Simulation summary

Formula & Space group & System & Theory & Remark & Net magnetic moment [μB per atom] \\
\hline
Mn$_{2}$Hg$_{5}$ & P4/mbm & (100) slab, 14.6 Å film & r2SCAN+rVV10 & - & 1.21 \\
DyCuAl & P$\bar{6}$2m & (10$\bar{1}$0) slab, 6.0 Å film & PBEsol & doubtful & 0.51 \\
MnRhTe & - & (110) film, about 11 Å thick (on the ordered crystal's own axes), with Fe for the outermost Mn & PBEsol & - & 1.32 \\
CsTbS2 & R-3m & (11-20) surface, 8.1 Å film & PBEsol & - & 1.50 \\
RuFeSi & Cmcm & - & LDA & - & 0.55 \\
FeRh$_{4}$AuGa$_{2}$ & P4/mmm & - & WC & - & 0.52 \\
Mn$_{2}$GeO$_{4}$ & - & (010) film, about 14 Å thick & PBEsol & not the ground state & 1.42 \\
VNbO$_{4}$ & C2/c & - & r²SCAN & - & 0.33 \\
V$_{2}$CrB$_{6}$ & P6/mmm & (10$\bar{1}$0) slab, 4.4 Å film & r²SCAN & - & 0.01 \\
Rb4NiO4 & C2/m & - & PBEsol & - & 0.22 \\
monoclinic HoNa3Cl6 & P21/c & (010) slab, 7.2 Å slab & PBEsol+SOC & - & 0.39 \\
Dy$_{2}$Pd$_{2}$Cd & P4/mbm & (100) slab, 3.8 Å film & PBEsol+SOC & - & 1.83 \\
V$_{2}$AgO$_{6}$ & P$\bar{1}$ & (100) slab, 10.4 Å film & r²SCAN & doubtful & 0.11 \\
MnFePd4Al8 & P2/m & - & r²SCAN & - & 0.29 \\
YFeF$_{6}$ & Fm$\bar{3}$m & (110) slab, 8.7 Å film & PBEsol & - & 0.59 \\
Ruddlesden-Popper Sr$_{3}$Fe$_{2}$O$_{6}$ & - & (101) slab, 11.2 Å film & PBEsol & not the ground state & 0.75 \\
EuI$_{2}$ & Pnma & (001) slab, 8.2 Å film & HISS & - & 2.33 \\
MnVSn$_{2}$Se$_{8}$ & P$\bar{1}$ & - & r²SCAN & not the ground state & 0.35 \\
MoZnInF$_{6}$ & P312 & (11$\bar{2}$0) slab, 5.5 Å film & r²SCAN & - & 0.33 \\
UO$_{2}$Br & Cmcm & - & HSE06+D3(BJ) & - & 0.25 \\
Fe$_{3}$AlGe & - & (10-11) film, about 8 Å thick (on the ordered crystal's own axes), with Zn for the outermost Al & r²SCAN & - & 1.46 \\
Sc$_{4}$Mn$_{4}$PbSi$_{3}$ & I4mm & - & r²SCAN & - & 1.21 \\
Mn$_{2}$Zn$_{5}$ & C2/c & - & PBEsol & not the ground state & 0.79 \\
UPS & P4/nmm & (100) slab, 7.4 Å film & LDA+SOC & - & 0.39 \\
CrPt5 & Cmmm & (010) surface, 5.8 Å film & r²SCAN & - & 0.53 \\
ScCrO$_{3}$ & Pnma & (001) slab, 5.0 Å film & r²SCAN & not the ground state & 0.60 \\
DyAl3 & - & (111) film, about 7 Å thick, with La for the outermost Dy & HSE06 & doubtful & 0.42 \\
Fe4Pt5 & I4/mmm & - & r²SCAN & - & 1.66 \\
Mn$_{5}$Fe$_{2}$Ni$_{3}$ & P4/mmm & - & LDA & - & 1.85 \\
BaCo6As4 & I4/mmm & (101) surface, 3.7 Å film & PBEsol & doubtful & 0.15 \\
MnFe$_{4}$PtNi$_{4}$ & P4mm & (110) slab, 7.2 Å film & PBEsol & - & 1.78 \\
MnSi$_{2}$ & - & (001) film, about 15 Å thick, with Sn for the outermost Si & PBEsol & - & 0.09 \\